First-principles data

ZnPdIrRuNiY (space group No. 8) by r2SCAN meta-GGA → D_calc 11.07 g/cm3, signed distance to the hull of all other phases (positive above) 79 meV atom⁻¹, atomization energy per atom 5.09 eV/atom, total density of states (TDOS) at EF 0.62 per eV per atom
MgScAlS4 (space group Pnma), no spin by r2SCAN+rVV10 → V/N 20.4 Å3/atom
LaVAl₂ intermetallic (space group No. 166) by r2SCAN meta-GGA → calculated Eg 0.00 eV
Ag₂TiBF₁₁ (space group No. 81) by r2SCAN+rVV10 → V/N 13.4 Å3/atom
scandium manganese silicide (ScMnSi) (space group No. 189), (213̄1) surface by r2SCAN meta-GGA → surface formation energy 1.72 J m-2
bismuth gallium oxide (BiGaO₃) (space group No. 26) by r2SCAN meta-GGA → D_calc 8.37 g/cm3, atomization energy per atom 4.40 eV/atom
bismuth chromium oxide (BiCr₂O₅) (space group No. 14) by r2SCAN, by a search for non-collinear orders → net magnetic moment (non-collinear calculation) 0.00 μB per formula unit
lanthanum nickel oxide (La₂NiO₅) (space group No. 7) by r2SCAN+U (remark: the magnetic order is undecided) → maximum local moment m_max 1.55 μB, saturation magnetization 0.11 T, energy of the lowest non-ferromagnetic order relative to the ferromagnetic state 0.0 meV per magnetic atom